Within DFT-PBEsol, ErPdAsP (P4/nmm, No. 129) is found to have a density of states within about 0.4 eV of the Fermi level of 1.653 states/eV per atom, a spin polarisation near the Fermi level of -61.53 % and a largest spin moment on one atom of 2.555 μB.

CsCl-type CoSi (Pm-3m, No. 221) was studied in v2-sregTM, where its density of states within about 0.4 eV of the Fermi level equals 0.573 states/eV per atom, its spin polarisation near the Fermi level equals -59.71 % and its largest spin moment on one atom equals 0.801 μB.

Within DFT (LDA), a neutral vacant Ca site in calcium gallium antimonide (Ca4GaSb) (P4/mmm, No. 123) (24-atom cell) is found to have a density of states within about 0.4 eV of the Fermi level of 0.591 states/eV per atom.

Within LDA (VWN)+SOC, In substituting for Mg (next to 8 Mg) in Mg14YSc (P4/mmm) (7.14% In) is found to have a density of states within about 0.4 eV of the Fermi level of 0.521 states/eV per atom.